Within r2SCAN, orthorhombic AlNi<sub>2</sub>MgY<sub>8</sub> (Imm2, no. 44) (remark: metallic, and in good metals electrons carry most of the heat) is found to have a ratio of bulk to shear moduli (K/G) of 2.33, a longitudinal wave speed c<sub>L</sub> of 4.34 km/s, a v<sub>t</sub> of 2.27 km/s, an average sound speed v<sub>avg</sub> of 2.54 km/s, a Debye temperature of 255 K and a glass limit of κ<sub>lat</sub> of 0.56 W/mK.

tetragonal SnIn<sub>4</sub>Sr<sub>5</sub> (P4/mmm, no. 123) was studied in r2SCAN, where its In 5s orbital occupancy per atom equals 1.6, its occupied In 5s band centre relative to E<sub>F</sub> equals -5.16 eV, its In 5p orbital occupancy per atom equals 2.6, its occupied In 5p band centre relative to E<sub>F</sub> equals -1.22 eV, its Sn 5s orbital occupancy per atom equals 1.8 and its occupied Sn 5s band centre relative to E<sub>F</sub> equals -7.06 eV.

Within r2SCAN+SOC, cubic FeMnTiHf (F-43m, no. 216) is found to have a magnetization due to electron spin of 0.52 T.

Within r2SCAN, monoclinic Sn<sub>4</sub>In<sub>3</sub>Mg<sub>2</sub> (C2/m, no. 12) is found to have a bandwidth of hyperbolic dispersion of 0.00 eV and an interband ε<sub>2</sub> averaged over 800–2500 nm of 72.

BaRh2Si2 (I4/mmm) was studied in r2SCAN, where its Ba 5p orbital occupancy per atom equals 6.0, its occupied Ba 5p band centre relative to E<sub>F</sub> equals -13.75 eV, its Rh 4d orbital occupancy per atom equals 8.4, its occupied Rh 4d band centre relative to E<sub>F</sub> equals -3.41 eV, its Si 3p orbital occupancy per atom equals 2.9 and its occupied Si 3p band centre relative to E<sub>F</sub> equals -3.39 eV.

Within r2SCAN, tetragonal PtPd<sub>2</sub>Ru (P4mm, no. 99) is found to have an electronic density of states at the Fermi level N(E<sub>F</sub>) of 1.14 per eV per atom.

Within HSE06, RbTlNiBr6 (P312) is found to have a theoretical band gap of 2.58 eV.

cubic Pu<sub>3</sub>Sb (Pm-3m, no. 221) was studied in r2SCAN+rVV10, where its unscreened plasma energy of the conduction electrons equals 3.18 eV, its lowest plasmon energy equals 12.37 eV, its plasmonic quality factor −ε<sub>1</sub>/ε<sub>2</sub> at 633 nm equals 0.09, its opaque-surface solar absorptance α<sub>sol</sub> equals 45 %, its visible transmittance T<sub>vis</sub> at a film thickness of 10 nm equals 24 % and its interband ε<sub>2</sub> averaged over 800–2500 nm equals 32.

tetragonal Al<sub>3</sub>Ag<sub>4</sub>MgCa<sub>2</sub> (P-4m2, no. 115) was studied in r2SCAN, where its ε<sub>2</sub>^inter(0.5 eV) equals 77, its ε<sub>2</sub>^inter(0.75 eV) equals 36, its ε<sub>2</sub>^inter(1 eV) equals 21, its ε<sub>2</sub>^inter(1.25 eV) equals 25, its ε<sub>2</sub>^inter(1.5 eV) equals 16 and its ε<sub>2</sub>^inter(2 eV) equals 9.2.

Within r2SCAN, CaAg2IrF8 (P2/m) is found to have a theoretical band gap of 0.00 eV.

orthorhombic BrF<sub>5</sub> (Cmc2<sub>1</sub>, no. 36) was studied in r2SCAN+rVV10, where its V/N equals 14.3 Å³/atom.

orthorhombic PaI<sub>2</sub>Br<sub>2</sub> (Pbam, no. 55) was studied in r2SCAN+rVV10, where its m<sub>h</sub>* (∥ c) equals 0.18 m_0 and its a-axis hole effective mass equals 19 m_0.

orthorhombic MnTeO<sub>4</sub> (Cmmm, no. 65) was studied in r2SCAN+U, where its nearest-neighbour bond length d(Te–O) equals 1.89 Å and its nearest-neighbour bond length d(Mn–O) equals 2.08 Å.

Within r2SCAN, tetragonal NiFeYP<sub>2</sub> (I-4m2, no. 119) is found to have an unscreened plasma energy of the conduction electrons of 4.16 eV, a minimum unscreened plasma energy over polarizations of 3.91 eV, a lowest plasmon energy of 18.58 eV, an opaque-surface solar absorptance α<sub>sol</sub> of 49 %, a visible transmittance T<sub>vis</sub> at a film thickness of 10 nm of 30 % and a bandwidth of hyperbolic dispersion of 0.00 eV.

Within r2SCAN, monoclinic Cs<sub>2</sub>NaMnC<sub>6</sub>N<sub>6</sub> (P2<sub>1</sub>/c, no. 14) is found to have a B<sub>0</sub> of 20 GPa.

trigonal VPbKBr<sub>6</sub> (P-31c, no. 163) was studied in r2SCAN+U+rVV10, where its volume magnetization μ<sub>0M</sub> equals 0.077 T.